Calculated properties

At the PBE level, Al8P4SbAs3 (R3m) (remark: doubtful: it includes the strain energy of another functional's geometry) shows an energy of mixing from Al2PAs and Al2PSb in the R3m structure of 8.965 meV/atom.